FeCo5Al6 (Cmmm, orthorhombic) was studied in SevenNet-0 (machine-learned potential), where its lowest Γ-point phonon frequency excluding acoustic modes (imaginary reported as negative) equals 124.9 1/cm. NbRh8 (I4/mmm, tetragonal) was studied in MACE-MPA-0 (machine-learned potential), where its lowest Γ-point phonon frequency excluding acoustic modes (imaginary reported as negative) equals 124.2 1/cm. Within MACE-MPA-0 (machine-learned potential), Ba2AuP (R-3m) is found to have a lowest Γ-point phonon frequency excluding acoustic modes (imaginary reported as negative) of 47.37 1/cm. TiNi4P2 (P4_2/mnm, tetragonal) was studied in PET-OMat-S (machine-learned potential), where its lowest Γ-point phonon frequency excluding acoustic modes (imaginary reported as negative) equals 105.9 1/cm.